Computed values

Within r2SCAN+rVV10, CsIrGe (P4/nmm) is found to have a total magnetic moment per atom of 0.04 μB/atom.